DFT results

Task: estimate the mBEEF result for the (100) surface of Rb2HgGeSe4 [I-4] (11.6 Å film).
Answer: ionization energy 5.65 eV

Q: What does r2SCAN+rVV10 give for an atomically thin sheet of Br6CoMg2 [P-31m] (1 layer)?
A: The ionization energy is 6.92 eV.

Q: What does PBEsol give for a Te dopant on a S site (site 3 of 7) in a sheet of S7Se3W5 (1 in 14) (remark: doubtful)?
A: The ionization energy is 5.45 eV.

Task: estimate the PBEsol result for the (1 1 0) facet of ferroelectric orthorhombic HfO2 (10.9 Å film).
Answer: ionization energy 5.69 eV

Task: estimate the PBEsol result for a sheet of InAsS3.
Answer: ionization energy 5.78 eV

Q: What does LDA give for an atomically thin sheet of AgBSe2 [P-1] (2 layers)?
A: The ionization energy is 5.71 eV.

Q: What does LDA give for the (100) surface of Rb2CdF2Cl2 [I4/mmm] (9.1 Å film)?
A: The ionization energy is 6.21 eV.

Q: What does PBEsol+D3(BJ) give for the (11-20) facet of Hg2Se3Zn [P3m1] (4.2 Å film)?
A: The ionization energy is 5.51 eV.

Task: estimate the r2SCAN result for the (11-20) facet of HgSe2Te3Zn4 [R3m] (4.2 Å film).
Answer: ionization energy 5.70 eV

Task: estimate the LDA result for an atomically thin sheet of F8Sn2Zr [C2/m] (1 layer).
Answer: ionization energy 6.86 eV

Q: What does HSE06 give for the (001) surface of Na2Cu2ZrS4 [C2/m] (6.5 Å film)?
A: The ionization energy is 3.24 eV.

Task: estimate the LDA result for an atomically thin sheet of 2H-CdI2 (1 layer).
Answer: ionization energy 6.37 eV

Q: What does HSE06 give for the (1 0 0) facet of BiMgRb [P4/nmm] (4.9 Å film)?
A: The ionization energy is 3.08 eV.

Q: What does r2SCAN give for a (110) slab of F5K4Rb (about 11 Å thick ({321} on the underlying cubic axes), with Tl for the outermost K)?
A: The ionization energy is 6.49 eV.

Task: estimate the r2SCAN result for a (100) slab of Cs3I5Rb2 (about 8 Å thick ({211} on the underlying cubic axes), with K for the outermost Cs).
Answer: ionization energy 5.30 eV

Task: estimate the r2SCAN result for the (1 1 0) facet of Pb2Se3Tl2 [C2/m] (4.1 Å film).
Answer: ionization energy 4.88 eV

Q: What does sX-LDA give for the (010) surface of Ge3Si [P21/m] (11.8 Å film, hydrogen-capped)?
A: The ionization energy is 4.69 eV.

Q: What does optB88-vdW give for the (11-20) facet of CF2N2Sr2 [P-3m1] (4.0 Å film)?
A: The ionization energy is 4.77 eV.

Q: What does AM05 give for the (10-10) surface of MgCd2Zn3S6 [P31m] (17.6 Å film)?
A: The ionization energy is 6.06 eV.

Q: What does BEEF-vdW give for the (11-20) facet of AlAs4BGa2 [R3m] (7.7 Å film)?
A: The ionization energy is 5.33 eV.

Q: What does LDA give for the (1 0 0) facet of OZn [Pnma] (8.5 Å film)?
A: The ionization energy is 6.11 eV.
In experiments on OZn (P63mc), the ionisation energy is 7.4 eV.

Task: estimate the r2SCAN+D4 result for an atomically thin sheet of Br2Cd [P63mc] (4 layers).
Answer: ionization energy 7.63 eV

Task: estimate the PBEsol result for the (11-20) surface of SrBeAsH [P3m1] (7.9 Å film).
Answer: ionization energy 4.23 eV

Q: What does r2SCAN give for the (010) surface of Bi3AsS3 [P21/m] (8.2 Å film)?
A: The ionization energy is 5.11 eV.